First-principles data

With dielectric-dependent range-separated hybrid r²SCAN, we obtain for indium atom replacing tungsten in a free-standing 2H-WSe₂ monolayer a q at EF = E_VBM + Eg/2 of 0.00 e, a largest stable q (signed) of 1 e and a lowest stable charge state of -2 e.
With transition-state theory on PBEsol, we obtain for a single Cu adatom on a pseudomorphic Co overlayer two atomic layers thick on Cu(111) (remark: not checked against measurements; the added element's arrangement is assumed) a hopping rate per path in the easiest direction at 25 °C of 6.2e+10 s⁻¹.
With r²SCAN+rVV10, we obtain for SiH₄ adsorbed at the bare (100) facet of TiN (intact molecule, surface coverage 0.86 nm^-2) (remark: this method missed its lab check) a ΔE_ads (negative means binding) of -0.84 eV.
With r²SCAN-D4/SMD//B3LYP-D4 with no outer waters, we obtain for the displacement of H₂O from [SbF₄(H₂O)]⁻ by F⁻ to form [SbF₅]²⁻ in water (remark: the same calculation in ωB97M-V/SMD missed its lab check; the method's mean absolute error on like measurements is 8.8 log units) a lg K for complex formation at 25 °C of 9.7.
With DFT-r2SCAN, we obtain for the molecular O₂ interstitial defect in amorphous InZnO (In/Zn = 1/5) (at a site beside a void where it rests at charge -1 as a superoxide ion, with O bonded to Zn at 2.11 Å, Zn at 2.12 Å, and O bonded to Zn at 2.22 Å, Fermi level at the conduction band minimum, against O2 gas) (remark: a learned potential made the glass; not checked against measurements, and a related check on crystals missed; without dispersion; one site in one model) an E^f (q = -1) of 0.93 eV.
Calculations on atomic O adsorbed on Ru(0001) precovered with 1.3 dmbd per nm² (1.59 nm² cell, dmbd: 2,3-dimethylbutadiene) with rev-vdW-DF2 yield a d(O_ads–Ru_surf), shortest of 2.00 Å.
Calculations on the reaction Si-CH3 + NH3 → Si-NH2 + CH4 of one molecule with one Si-CH3 bond in low-k organosilicate glass (SiCOH) with a 2:3 CH3:Si ratio (Si₂₇C₁₈O₄₅H₅₄ supercell) (at one 1.83 Å bond picked for a low transition state, with the attacked Si bonded to 3 O and 1 C, and the leaving C to 3 H and 1 Si at angles of 110°, 110° and 112° to the bond, before the molecule comes) with r²SCAN+rVV10 (remark: the glass is a bond-switching model) yield an atoms-in-molecules (AIM) charge on the Si undergoing attack of 3.15 e and a Bader charge of the leaving carbon of -0.79 e.
With PBE0-D3(BJ)//ωB97X-D3(BJ), we obtain for MoO₂(NH₂)₂(g) dissociating to MoO₂(NH₂)(g) and NH₂(g) (remark: not checked against measurements) a ΔE_diss(0 K) of 3.73 eV.